Computed values

KTlAl2F8 (Cmmm, No. 65) was studied in PBEsol, where its cell parameter a equals 7.197 Å, its unit-cell edge length b equals 7.198 Å, its cell length c equals 6.262 Å, its theoretical density equals 4.601 g/cm³ and its mean nearest-neighbour (NN) spacing equals 1.987 Å.
Cd2Zn3Se2Te3 (Cm, No. 8) was studied in r2SCAN, where its CBM effective mass equals 0.10 m_e.